We ran r2SCAN+D4 on Ag3PS3 (space group R3m) and found that its net magnetic moment is 0.0 μB/atom.